Within r2SCAN with HSE06 band edges, interstitial Si in BN (space group F-43m) (remark: a lower state may be missing; the guest may have taken a host atom's site; an unsure finite-size correction) is found to have a zero phonon line (electron capture at charge +2) of 3.19 eV, a relaxation energy (electron capture at charge +2) of 1.26 eV, a mean phonon energy (electron capture at charge +2) of 81 meV, a lower bound on the Huang Rhys factor (electron capture at charge +2) of 15.6, a classical barrier to nonradiative capture (electron capture at charge +2) of 0.73 eV and an emission width at 300 K (electron capture at charge +2) of 0.79 eV.